Calculated properties

crystal  theory  remark  harmonic heat capacity (500 K) [J/(g K)]  harmonic heat capacity (600 K) [J/(g K)]
amorphous As43Sb18Se39  r²SCAN+rVV10  a learned potential made the glass  0.289  0.290
amorphous Si0.143B0.506N0.351:H (23 at.% H, ρ = 2.801 g/cm³)  r²SCAN+rVV10  a learned potential made the glass; the glass is under strong stress  1.38  1.54